Computed values

crystal & symmetry & system & functional & remark & substitution energy E$_{sub}$ [eV] \\
\hline
Ag$_6$ZnGa & P4/mmm & Ge-for-Ga substitution, site fraction 1/4 & r2SCAN+SOC & - & 0.60 \\
Ca$_5$Ge$_3$O$_{11}$ & P$\bar{1}$ & Ga-for-Ge substitution (site 2 of 3), site fraction 1/6 & hybrid DFT (HSE06) & - & 2.47 \\
Hf2Rh & Fd-3m & Nb substituting for Hf (6-fold site), 1 in 16 & r2SCAN+SOC & doubtful: it includes the strain energy of another functional's geometry & 0.70 \\
TiMo3Si2C6 & P3m1 & N substituting for C (site 5 of 6), 1 in 24 & hybrid DFT (HSE06) & doubtful: the cells may differ in a second way, such as a distortion that only some of them made, so their differences needn't come from the stated change & -1.34 \\
Si7C3 & Cm & Sb substituting for Si (site 4 of 7), 1 in 21 & DFT (PBEsol) & - & 1.52 \\
GaAl$_2$P$_2$Sb & Imm2 & Sn-for-Sb substitution, site fraction 1/5 & DFT (r2SCAN) & - & 1.27 \\
ZrCo$_6$Ge$_6$ & Immm & As-for-Ge substitution (site 3 of 3), site fraction 1/12 & DFT (PBEsol) & - & 0.12 \\
W2MoVS8 & Imm2 & As substituting for S (site 3 of 4), 1 in 16 & DFT (LDA) & doubtful: it includes the strain energy of another functional's geometry & 2.25 \\
IrAl$_2$ & P31m & Zn-for-Al substitution (13-fold site), site fraction 1/36 & DFT (PBEsol) & - & 0.79 \\
chalcopyrite AgAlSe2 & I-42d & Te substituting for Se, 1 in 16 & DFT (PBEsol) & - & 0.67 \\
NaCl-type SnSe & - & Si-for-Se substitution, site fraction 1/16 & PET-OMat-S (machine-learned potential) & - & 2.00 \\
YNiP & P6$_3$/mmc & Co-for-Ni substitution, site fraction 1/12 & DFT (PBEsol) & - & 0.47 \\
alpha-SnO & P4/nmm & Pb substituting for Sn, 1 in 16 & rVV10 & - & 0.31 \\
ZrZnInAl & Pmmm & Pb-for-In substitution, site fraction 1/8 & BEEF-vdW & doubtful: it includes the strain energy of another functional's geometry & 0.99 \\
CsRbHgTe & F$\bar{4}$3m & Sb-for-Te substitution, site fraction 1/8 & DFT (r2SCAN) & - & 2.55 \\
Sr$_9$In$_3$O$_2$ & P$\bar{3}$m1 & Ca-for-Sr substitution (12-fold site), site fraction 1/18 & DFT (PBEsol) & - & -0.13 \\
rhombohedral LaGaO3 & R-3c & Ba substituting for La, 1 in 8 & DFT (r2SCAN) & - & 4.32 \\
TiPtCu$_4$ & F$\bar{4}$3m & Sc-for-Ti substitution, site fraction 1/4 & PET-OMat-S (machine-learned potential) & - & -0.70 \\
LuCuPbSe$_3$ & Cmcm & Zr-for-Lu substitution, site fraction 1/6 & hybrid DFT (HSE06) & doubtful: it includes the strain energy of another functional's geometry & 1.83 \\
Sn5TeSe5 & P-1 & As substituting for Se (site 1 of 3), 1 in 15 & optPBE-vdW & doubtful: it includes the strain energy of another functional's geometry & 1.14 \\
NbPtS$_4$ & P$\bar{3}$m1 & Sb-for-S substitution (next to 3 Nb), site fraction 1/16 & rVV10 & doubtful & 1.97 \\
SrRh$_2$Sn$_2$ & Cmme & In-for-Sn substitution (5-fold site), site fraction 1/12 & DFT (r2SCAN) & - & 0.43 \\
V$_2$CrS$_4$Se$_2$ & P3m1 & Br-for-Se substitution (site 2 of 2), site fraction 1/8 & BEEF-vdW & doubtful & 0.54 \\
Pt$_2$CuS$_4$ & P$\bar{1}$ & I-for-S substitution (next to 2 Cu and 2 Pt), site fraction 1/24 & MACE-MPA-0 (machine-learned potential) & - & 0.50 \\
Mg$_3$TaPd$_4$ & P4/mmm & Nb-for-Ta substitution, site fraction 1/4 & r2SCAN+D3(BJ)-ATM & doubtful: it includes the strain energy of another functional's geometry & -0.07 \\
GaBPSb & Cm & Si-for-P substitution (next to 1 B), site fraction 1/6 & DFT (PBEsol) & - & 0.93 \\
ordered Hg$_{0.4}$Zn$_{0.6}$S & Cm & Au-for-Zn substitution (site 3 of 3), site fraction 1/9 & hybrid DFT (HSE06) & doubtful: it includes the strain energy of another functional's geometry & 3.27 \\
V$_3$Al$_2$C & P4$_1$32 & Pb-for-Al substitution, site fraction 1/8 & revTPSS & doubtful: it includes the strain energy of another functional's geometry & 2.43 \\
CaAsSe$_3$ & P1 & I-for-Se substitution (site 4 of 6), site fraction 1/18 & MS-PBEl & doubtful: it includes the strain energy of another functional's geometry & 0.60 \\
Sc$_3$Sb$_2$Te & C2/m & Sn-for-Sb substitution, site fraction 1/10 & MACE-MPA-0 (machine-learned potential) & - & 0.76 \\
La$_2$ScInO$_6$ & P2$_1$/c & Sn-for-In substitution, site fraction 1/4 & MACE-MPA-0 (machine-learned potential) & - & 0.17 \\
In$_2$HfSiO$_7$ & Cm & Pb-for-In substitution, site fraction 1/6 & r2SCAN+rVV10 & - & 2.39 \\